Q: What does hybrid DFT (HSE06) give for PbGeSeO₆ [P312] (uniaxially strained by +0.75% along [0001])?
A: The volume is 13 Å³/atom.

Q: What does vdW-DF3-opt1 give for La3Cu2Sn4 [C2/m] (+2% biaxial strain in the (100) plane)?
A: The computed band gap is 0.0 eV.